Simulation summary

Calculations on AsGaIn₅N₅ in Cm with GGA-PBE yield an energy of mixing from In5GaAs6 and In5GaN6 in the Cm structure of 111.4 meV/atom.